Within optB88-vdW+SOC, ZrVS3Se (No. 6) (-1.5% uniaxial deformation along [010]) is found to have a density of states within about 0.2 eV of the Fermi level of 0.494 states/eV per atom, a largest spin moment on one atom of 1.091 μB and a largest orbital moment on one atom, in size of 0.026 μB.
Sr2Ti2Sb2OF2 (No. 139) (under biaxial strain of -1% in the (001) plane) was studied in TPSS, where its density of states within about 0.2 eV of the Fermi level equals 0.405 states/eV per atom.
Within r2SCAN, Cd3MgO (No. 221) is found to have a density of states within about 0.2 eV of the Fermi level of 0.337 states/eV per atom, an elastic constant C11 of 69.82 GPa, an elastic constant C12 of 63.91 GPa and an elastic constant C44 of 15.97 GPa.
Within LDA (VWN), CoPt3Ni4 (No. 44) (under biaxial strain of +2% in the (100) plane) is found to have a density of states within about 0.2 eV of the Fermi level of 1.419 states/eV per atom, a spin polarisation near the Fermi level of -53.45 % and a largest spin moment on one atom of 1.867 μB.
Within GW (G₀W₀@PBEsol), WMoN2 (No. 187) is found to have a density of states within about 0.2 eV of the Fermi level of 0.512 states/eV per atom and a mean Fermi velocity of 6.449 10⁵ m/s.
SnSi4C3Ge2 (Imm2) (+0.5% biaxial strain in the (100) plane) was studied in r2SCAN+rVV10, where its density of states within about 0.2 eV of the Fermi level equals 0.146 states/eV per atom, its energy relative to the unstrained cell equals 0.238 meV/atom and its mean in-plane stress, positive in tension equals 0.577 GPa.
CdSr2RhO5 (No. 71) ((001) plane strained biaxially by -2.25%, remaining dimensions unchanged) was studied in HSE06 (remark: doubtful: the k-mesh, or the interpolation on it, may be too coarse), where its density of states within about 0.2 eV of the Fermi level equals 0.083 states/eV per atom.
Within r2SCAN, MoTiSe4 (No. 65) is found to have a density of states within about 0.2 eV of the Fermi level of 0.758 states/eV per atom.
Mn2RuAuSb2 (P-4m2) was studied in LDA, where its density of states within about 0.2 eV of the Fermi level equals 0.467 states/eV per atom, its spin polarisation near the Fermi level equals 76.10 % and its largest spin moment on one atom equals 3.407 μB.
Within PBEsol, Cr3Mo3Ge2 (No. 155) is found to have a density of states within about 0.2 eV of the Fermi level of 0.663 states/eV per atom.
Within LDA, Ti2CoAl5 (No. 123) is found to have a density of states within about 0.2 eV of the Fermi level of 0.697 states/eV per atom.
YScCTe (No. 186) (in the unit cell of YScCSe) was studied in r2SCAN+rVV10+SOC, where its density of states within about 0.2 eV of the Fermi level equals 0.141 states/eV per atom.